Simulation summary

| Crystal | Symmetry | System | Functional | Remark | Result | expt. |
|---|---|---|---|---|---|---|
| rhombohedral VTe2H | R3m | 2D sheet, number of layers: 2 | LDA | - | VBM depth below vacuum 5.11 eV | - |
| rhombohedral BaAu6Si8 | R-3 | Ga substitutional on Si (6-fold site), 1 out of 16 | rev-vdW-DF2 | - | DOS within ~0.4 eV of EF 0.372 states/eV per atom | - |
| orthorhombic MgVO3 | Cmcm | - | HSE06 | - | calculated largest gap near EF 4.063 eV; calculated gap between the highest occupied and lowest unoccupied levels 4.063 eV; maximum site-projected spin moment 0.784 Bohr magnetons | - |
| monoclinic ordered Hf0.25Zr0.5Ti0.25N | C2/m | neutral Ti vacancy defect, supercell of 32 atoms | optPBE-vdW | - | DOS within ~0.4 eV of EF 0.319 states/eV per atom | - |
| VCl3 | C2/m | - | r²SCAN+D3(BJ) | - | enthalpy of formation -1.66 eV per atom | VCl3 (R-3): formation enthalpy -1.505 eV/atom (298 K) |
| XA-type Mn2FeAl | - | - | PBEsol | doubtful | mean atomic volume 11.3 Å3/atom | - |
| rhombohedral Ca3Zn5Ru2O12 | R32 | - | HSE06 | - | net magnetic moment μ 0.18 μB/atom | - |
| triclinic YNi3Cu9 | P-1 | Co substitutional on Ni (next to 8 Cu and 2 Ni), 1 out of 6 | PBEsol | - | DOS within ~0.4 eV of EF 0.577 states/eV per atom; spin polarisation in the vicinity of the Fermi level -13.36 %; net spin magnetization integrated over the cell 1.232 Bohr magnetons; maximum site-projected spin moment 1.042 Bohr magnetons | - |
| cubic gold (Au) | Im-3m | Sb on a lattice site, 1 out of 32 | BLYP | - | DOS within ~0.4 eV of EF 0.293 states/eV per atom | - |
| wurtzite magnesium selenide | P63mc | Ir substitutional on Mg, doped with 2.78% iridium | HSE06 | - | calculated largest gap near EF 2.112 eV; calculated gap between the highest occupied and lowest unoccupied levels 2.112 eV; net spin magnetization integrated over the cell 3 Bohr magnetons; maximum site-projected spin moment 1.808 Bohr magnetons | undoped MgSe (zinc blende, F-43m): band gap 4.05 eV (300 K) |
| triclinic Hf3Sn2Se5Te5 | P1 | - | HISS | - | DOS within ~0.4 eV of EF 0.072 states/eV per atom | - |
| monoclinic Sc2Pt7RhIn6 | Pm | - | PBEsol | doubtful: the cell and its end members may not have kept one structure | alloy formation enthalpy from the R-3m parent compounds ScRh4In3 and ScPt4In3 4.455 meV atom⁻¹ | - |
| (11-20)-oriented rhombohedral Mg4PtSi2 surface | R-3m | d_slab = 4.4 Å | MVS | - | E_vac − EF 3.61 eV | - |
| MgY4Ga3 | P4/mmm | neutral Ga vacancy (site 2 of 3), 32-atom cell, from the pure elements | r²SCAN-L | doubtful: it includes the strain energy of another functional's geometry | defect formation enthalpy ΔHf 2.41 eV | - |
| (10-10)-oriented rhombohedral Cd2HgO3 surface | R-3m | d_slab = 4.9 Å | r2SCAN | - | DOS within ~0.2 eV of EF 0.222 states/eV per atom | - |
| Mn3Cr5Co4Ge4 | P-43m | - | PBEsol | doubtful | net magnetic moment μ 0.44 μB/atom | - |
| tetragonal IrNiSn4 | P4/mmm | - | MACE-MPA-0 (machine-learned potential) | - | enthalpy of formation -0.23 eV per atom | - |
| Y2STeSe | Cm | - | evGW0@r²SCAN | - | calculated band gap 2.64 eV | - |
| trigonal Hf3C2N | P-3m1 | neutral N vacancy defect, 54-atom cell, μi = μi(pure element) | r2SCAN | doubtful | defect formation enthalpy ΔHf 3.54 eV | - |
| cubic iron monoaluminide (FeAl) | Pm-3m | Ga substitutional on Fe, 1 out of 16 | r2SCAN | doubtful: the cells may be in different spin or electronic states, so their differences needn't come from the stated change | DOS within ~0.4 eV of EF 0.712 states/eV per atom; spin polarisation in the vicinity of the Fermi level -61.63 %; net spin magnetization integrated over the cell 18.63 Bohr magnetons; maximum site-projected spin moment 2.248 Bohr magnetons | - |
| Mg3La3Pt2Pd | P-62m | - | r2SCAN | - | a 7.710 Å; c-axis length 4.142 Å; ρ 7.680 g/cm3; average nearest-neighbor distance 2.928 Å; minimum distance between any two atoms 2.751 Å | - |
| hexagonal AuCu2Sn3 | P63/mmc | neutral antisite Au on the Cu sublattice, supercell of 36 atoms | PBEsol | - | average outward breathing displacement of the defect's nearest neighbours 0.087 Å; max. displacement of host atoms 0.097 Å | - |
| orthorhombic Pt5Cu6Zn | Immm | - | PBEsol | - | DOS within ~0.4 eV of EF 0.649 states/eV per atom; G_VRH 66.63 GPa; E_VRH 180.9 GPa; isotropic Poisson ratio (VRH) 0.357; isotropic aggregate VP 4.474 km s⁻¹; transverse elastic wave velocity in the polycrystal 2.107 km s⁻¹ | - |
| MgVGaO4 | Imma | neutral O vacancy (next to 1 Ga, 1 Mg and 2 V), 28-atom cell | PBEsol | - | DOS within ~0.4 eV of EF 0.365 states/eV per atom; spin polarisation in the vicinity of the Fermi level 85.61 %; net spin magnetization integrated over the cell 7.947 Bohr magnetons; maximum site-projected spin moment 1.558 Bohr magnetons | - |
| PtCu3 | Pm-3m | Cd substituting for Cu, 1 in 24 | r²SCAN+rVV10 | - | ΔE_sub -0.04 eV | - |
| monoclinic Ag2GaAl6 | C2/m | - | PBEsol | - | DOS within ~0.2 eV of EF 0.358 states/eV per atom | - |
| tetragonal WIr2In | P4/mmm | Pb substitutional on In, 1 out of 8 | r2SCAN | - | DOS within ~0.4 eV of EF 0.450 states/eV per atom | - |
| In2Ag12AlGa | I4/mmm | - | MS-PBEl | - | enthalpy of formation -0.07 eV per atom | - |
| monoclinic ordered Cd0.75Zn0.25S | Cc | neutral Cd vacancy defect (site 3 of 3), 32-atom cell, μi = μi(pure element) | PBEsol | doubtful | defect formation enthalpy ΔHf 3.95 eV | - |
| cubic HfNiCuIn | F-43m | Sc substitutional on Hf, 1 out of 8 | r2SCAN | doubtful: the average over energy may be far from the value at the Fermi level itself, and can even change the other way | DOS within ~0.4 eV of EF 0.438 states/eV per atom | - |
| (100)-oriented orthorhombic Cr5Al surface | Cmmm | d_slab = 8.2 Å | N12 | doubtful | E_vac − EF 4.54 eV | - |
| bridgmanite (magnesium metasilicate) | Pnma | Br substitutional on O (4-fold site), 1 out of 24 | LDA | doubtful: it includes the strain energy of another functional's geometry | ΔE_sub 11.30 eV | - |